DFT results

formula & symmetry & method & width of the fully spin-polarized energy window below the VBM [eV] & width of the fully spin-polarized energy window above the CBM [eV] \\
\hline
Cs$_{4}$EuF$_{12}$Mg$_{3}$ & R$\bar{3}$m & r2SCAN meta-GGA & 6.59 & 0.11 \\
Bi25MnO40 & C2 & r2SCAN+U & 0.00 & 0.19 \\
Cr$_{3}$MnO$_{24}$P$_{6}$ & P1 & r2SCAN+U & 0.37 & 1.85 \\
Cs$_{2}$O$_{12}$Pu$_{3}$Tl & C2/m & r2SCAN+U & 0.71 & 0.43 \\